First-principles data

formula & space group & functional & result \\
\hline
Nb₃BrCl₇ & Cm & HSE06 & calculated direct gap E_g^dir 1.28 eV \\
CaAgSe₂O₆ & C2/c & r²SCAN & average Bader charge of Ag 1.02 e; average Bader charge of Ca 1.67 e; average Bader charge of Se 2.03 e; average Bader charge of O -1.12 e \\